Computed values

HfNbB4 [No. 47] by PBE → volume 10 Å³ per atom